compound & symmetry & system & method & remark & result \\
\hline
tetragonal NiCoFe$_{2}$ & P4/mmm & (110) facet, 4.1 Å film & GGA-PBE & - & net magnetic moment μ 2.07 μ_B/atom \\
K₄ZnP₂ & #166 & gallium incorporated on the zinc sublattice (GaZn), (0001) biaxial strain ε∥ = +3% (ordered-cell indexing), 1 of 4 sublattice sites & HSE03 & - & computed max. energy gap near E$_{F}$ 0.944 eV; computed energy gap between occupied and unoccupied states 0.000 eV; maximum local spin moment 0.017 Bohr magnetons \\
trigonal boron arsenide (BAs) & P3m1 & freestanding sheet, 3 layers & DFT-LDA & doubtful & reciprocal of the direction-averaged inverse hole effective mass 0.146 m_0 \\
Zr2CS MAX phase & P63/mmc & neutral C vacancy, 32-atom cell, from the pure elements & GGA-PBE & - & formation enthalpy 3.06 eV \\
AlGa$_{2}$NP$_{2}$ & - & (010)-oriented film, about 7 Å thick (on the ordered crystal's own axes), with Sb for the outermost P & HSE06@PBE & - & ionization energy 5.56 eV \\
cubic palladium (Pd) & Fm-3m & (001) facet, 7.8 Å film & GGA-PBEsol & - & avg. NN distance r$_{NN}$ 2.714 Å; slab thickness between the outermost nuclei 5.727 Å; shortest interatomic contact 2.714 Å \\
AuCuSnBi & P3m1 & - & GGA-PBE & - & mean density of states in a window of roughly ±0.2 eV centred on E$_{F}$ 0.450 states/eV per atom \\
monoclinic SnHf$_{2}$S$_{6}$ & C2/m & - & HSE06@PBE & - & computed E$_{g}$ (direct) 2.262 eV \\